Computed values

We ran DFT (r2SCAN) on the Tiᵢ defect in cubic ordered In₀.₂₅Al₀.₇₅P (space group P-43m) (chemically ordered alloy) and found that its distance from the Ti atom to its nearest neighbour, P (charge +4) is 2.32 Å, its distance from the Ti atom to its nearest neighbour, P (charge +3) is 2.35 Å, its distance from the Ti atom to its nearest neighbour, Al (charge +2) is 2.62 Å and its distance from the Ti atom to its nearest neighbour, Al (charge +1) is 2.59 Å.